a mean-field microkinetic model on RPBE//rev-vdW-DF2 (worse than guessing on published processes) run on thermal ALD of TiAl on Al-terminated γ-TiAl(110) from TiCpCl3, then Al(CH3)2Cl, then H2, doses: 10 Pa for 2 s then 100 Pa for 10 s then 100 Pa for 10 s, with 5 s purges (remark: this model missed its lab check; the model has no sink for the precursor's carbon, so any that stays limits growth; saturation is unsure, as dense layers rebuild the surface; no growth of TiAl, with solid TiC favoured; that may be false, as this functional puts deposition too far uphill) finished: net Al growth per cycle (100 °C) = 0.00 atoms/nm², net Ti growth per cycle (100 °C) = 0.00 atoms/nm²
a mean-field microkinetic model on rev-vdW-DF2 (worse than guessing on published processes) run on thermal ALD of NiAl on Al/Ni-terminated NiAl(110) from NiCp(NO), then Al(CH3)3, doses: 10 Pa for 2 s then 100 Pa for 10 s, with 5 s purges (remark: this model missed its lab check; the model has no sink for the precursor's carbon, so any that stays limits growth; no growth of NiAl, with solid C favoured; that may be false, as this functional puts deposition too far uphill; not yet steady) finished: net Al growth per cycle (200 °C) = 0.00 atoms/nm², net Ni growth per cycle (200 °C) = 0.00 atoms/nm², net Al growth per cycle (400 °C) = 0.31 atoms/nm², net Ni growth per cycle (400 °C) = 0.00 atoms/nm²
a mean-field microkinetic model on rev-vdW-DF2 (worse than guessing on published processes) run on thermal ALD of RuAl on Al-terminated RuAl(100) from Ru(Me-amd)2(CO)2, then AlH3(N(CH3)3), doses: 10 Pa for 2 s then 100 Pa for 10 s, with 5 s purges, Me-amd: N,N'-dimethylacetamidinate (remark: this model missed its lab check; depends on steps whose barriers are unknown; growth from the precursor alone may be false; the precursor already loosens a ligand as it lands; the model has no sink for the precursor's carbon, so any that stays limits growth; some by-products' volatility is assumed; the cycles deposit an excess of the co-reactant's metal, with solid Al2O3 favoured; the co-reactant alone keeps depositing its own metal) finished: net Al growth per cycle (200 °C) = 14 atoms/nm², net Ru growth per cycle (200 °C) = 0.00 atoms/nm², net Al growth per cycle (300 °C) = 2600 atoms/nm², net Ru growth per cycle (300 °C) = 0.00 atoms/nm²
a mean-field microkinetic model on rev-vdW-DF2 (worse than guessing on published processes) run on CpCo(CO)2/purge/Al(CH3)2Cl/purge/H2/purge cycle for thermal CoAl ALD on the Al/Co-terminated CoAl(110) substrate, doses: 10 Pa for 2 s then 100 Pa for 10 s then 100 Pa for 10 s, with 5 s purges (remark: this model missed its lab check; the model has no sink for the precursor's carbon, so any that stays limits growth; self-limited growth, with solid C favoured) finished: net Al growth per cycle (400 °C) = 2.0 atoms/nm², net Co growth per cycle (400 °C) = 1.7 atoms/nm²